Calculated properties

Ru(0001)-(2×2) with 0.25 ML of O in hcp sites, C atom (bonded to 3 H and C; one of 2 alike) of intact adsorbed SiH3(NEt2), adsorbate coverage of 0.99 per nm²; r²SCAN on r²SCAN+rVV10 geometries (remark: at best metastable, as a reacted form is lower; the hole is probably overscreened in this small cell); C Bader charge (core-hole state, incl. hole charge) -1.13 e; number of electrons gained by the adsorbate on core-hole formation from Bader analysis, which overestimates the charge transfer 0.31
the gas-phase protolysis Co(acac)2 + (CH3)2NNH2 → Co(CH3N(CH3)NH)(acac) + Hacac, Hacac: acetylacetone (enol), acac: acetylacetonate; ωB97X-D3(BJ) (remark: a ground state's spin is unsure); ΔrS(298 K, 1 bar) 28.0 J/(mol K); ΔZPE_rxn -4.3 kJ/mol
RuAl(110) slab with Al/Ru termination and a CH₃ adsorbate layer, 1.01 nm² of surface per periodic cell; RPBE//rev-vdW-DF2 (remark: not checked against measurements); average adsorption energy per adsorbate at a coverage of 1.0 nm⁻² (negative if bound) -1.58 eV; average adsorption energy per adsorbate at a coverage of 3.9 nm⁻² (negative if bound) -1.61 eV; average adsorption energy per adsorbate at a coverage of 5.9 nm⁻² (negative if bound) -1.51 eV; average adsorption energy per adsorbate at a coverage of 7.9 nm⁻² (negative if bound) -1.34 eV; average adsorption energy per adsorbate at a coverage of 8.9 nm⁻² (negative if bound) -1.24 eV; average adsorption energy per adsorbate at a coverage of 9.9 nm⁻² (negative if bound) -1.10 eV
a 4-atom Bi cluster on bare Si(100), with buckled dimers (p(2×2)), lowest form found, unreacted with the surface; HSE06+D3(BJ)//r²SCAN+rVV10 (remark: the same calculation in r2SCAN+rVV10 missed its lab check); per-atom dissociation energy of the supported cluster into isolated adatoms 0.61 eV; cohesive energy per atom of the adsorbed cluster, including its bonding to the surface, vs. free atoms (positive = bound) 3.45 eV; energy to split into supported clusters of 2 and 2 atoms -0.57 eV
V_O–F pair near the amorphous Al₂O₃/β-Ga₂O₃(2̄01) heterointerface, distance from interface 2 into the amorphous Al₂O₃: 0.7 Å; HISS (remark: one site in one model; not checked against measurements); dissociation energy for release of a free F atom, defect charge q = +1 in both initial and final states 6.51 eV; binding energy (positive if bound) relative to a free F atom (Fermi level at the CBM of β-Ga2O3) 5.63 eV
diffusion of the pair of substitutional Mo and a vacancy on Si sites along the (131) twin boundary in C54 TiSi2, taking a as the shortest and c as the longest cell axis; DFT-r2SCAN (remark: not checked against measurements); energy change on moving the defect from bulk TiSi₂ to the boundary (negative if energetically favourable) -1.96 eV
OsSi (osmium monosilicide) (space group Pm3̄m, No. 221), freestanding 1.1-nm-thick (111)-oriented thin film, 13-atomic-layer slab with two Si-terminated surfaces; DFT-r2SCAN; geometry-optimised interlayer separation (layers 1 and 2 from the top) 0.858 Å; geometry-optimised interlayer separation (layers 2 and 3 from the top) 0.648 Å; geometry-optimised interlayer separation (layers 3 and 4 from the top) 1.009 Å
rock salt GaN with Li on 4.17% of the cation sites and Nb on 4.17% of the cation sites, stress-free, one quasi-random Ga44Li2Nb2N48 cell; r²SCAN+rVV10; mean net Bader charge of Ga 1.75 e; mean net Bader charge of Nb 2.50 e; mean net Bader charge of Li 0.89 e; mean net Bader charge of N -1.75 e
Zr-alloyed PbTiO₃ perovskite with 2 Zr on the Ti sublattice per 8 formula units, one stress-free SQS supercell, P4mm symmetry, apc ≤ bpc ≤ cpc; DFT (LDA) (remark: the same calculation in PBEsol on the r2SCAN+rVV10 structure missed its lab check; functionals give different forms of the perovskite cell); clamped-ion permittivity ε∞,a 7.04; electronic dielectric constant ε∞ along b 7.04; high-frequency dielectric constant along c 6.58
aqueous [Cu(C6H5O3)(H2O)], distorted T-shaped, singlet, ligand bound by 1 carbonyl O and 1 phenolic O; ligand, in any protonation state: maltolate; B3LYP-D4/C-PCM with no outer waters; bond length from Cu to the phenolic O of the ligand 1.921 Å; Cu–ligand carbonyl O bond length 2.282 Å; d(Cu–OH2) 1.957 Å
polar o-Hf₀.₅Zr₀.₅O₂ co-doped on the cation sublattice with La (6.25%) and Ta (6.25%), (001) thin film, in-plane biaxial strain 0%, one Hf₁₄Zr₁₄La₂Ta₂O₆₄ quasirandom supercell, homogeneous ferroelectric switching along the polar/spacer layer-exchange path; DFT (LDA) (remark: the same calculation in r2SCAN+rVV10 missed its lab check; real films switch at far lower fields); forward-switching intrinsic Ec, from the steepest gradient of the energy–polarization path 9.9 MV/cm; intrinsic coercive field from the maximum slope of the switching path, backward 10.0 MV/cm
GaN (P63mc) with Sb on 6.25% of the N sites (2.7×10²¹ cm⁻³), periodic array of neutral dopants, at the undoped r2SCAN lattice, no spin-orbit coupling; DFT-r2SCAN (remark: not checked against measurements; the valence band edge is ill-defined); theoretical mean energy of the third-lowest impurity band in the gap (above the valence band edge) 1.49 eV; theoretical bottom of the third-lowest impurity band in the gap (above the valence band edge) 0.67 eV; theoretical top of the third-lowest impurity band in the gap (above the valence band edge) 2.13 eV; filling of the third-lowest impurity band in the gap 100 %; share on Sb of the third-lowest impurity band in the gap 42 %; share on Sb's neighbors of the third-lowest impurity band in the gap 23 %
a-InZnO (In:Zn = 1:5), Zn atom (neighbours O at 1.94, 1.97 and 2.09 Å; H at 1.66 Å; nearest metal Zn at 2.46 Å; 1.66 Å from the defect) at interstitial H (charge -1; as H on metal; nearest metals Zn at 1.7 Å, Zn at 1.7 Å, Zn at 2.6 Å, In at 2.6 Å and In at 3.3 Å); HSE06 on r²SCAN geometries (remark: such values missed their lab check; a learned potential made the glass; usually not the lowest form at this charge); ⁶⁷Zn NQCC (C_Q) 22.6 MHz; quadrupolar asymmetry parameter ηQ 0.59
interstitial Nb in amorphous Ti₄₇N₃₃O₂₀, initial guess: largest voids, structure relaxed, mean across sites; DFT-r2SCAN (remark: not checked against measurements; a learned potential made the glass; the glass settled further at some sites); solution energy with respect to elemental bulk Nb 0.54 eV
a-InGaO (In:Ga = 3:1), H atom (of a hydroxyl; nearest O at 0.990 and 1.70 Å; its O has In at 2.08 Å (which has 5 O), In at 2.24 Å (6 O)) at interstitial H (charge -1; as a hydroxyl; nearest metals In at 2.6 Å, In at 2.6 Å, In at 3.0 Å, In at 3.0 Å and Ga at 3.2 Å); LAK on r²SCAN geometries (remark: such values missed their lab check, which had only other elements; a learned potential made the glass; it may ionize in a larger cell; metals trap two of the electrons, and in HSE06 such forms are almost never as stable as charge +1; includes a lasting rearrangement of the glass); ²H quadrupole coupling constant C_Q 0.214 MHz; quadrupolar asymmetry parameter ηQ 0.13
the reaction Rh(CH2CHCH2)(CO)2* → Rh(CO)2* + CH2CHCH2* on Al/Rh-terminated RhAl(110) precovered with 4.0 C2H5 per nm², 1.01 nm² cell; harmonic transition-state theory on rev-vdW-DF2 (remark: this method missed its lab check on clean surfaces' barriers; the layer rearranges into a higher form than its reference, and a lower one may exist; DFT didn't follow the whole path; may be too fast, as any rise to the separated fragments isn't counted); log₁₀ of the forward rate constant kf (s⁻¹) at 200 °C 0.1; log₁₀ of the forward rate constant kf (s⁻¹) at 300 °C 2.4; log₁₀ of the forward rate constant kf (s⁻¹) at 400 °C 4.1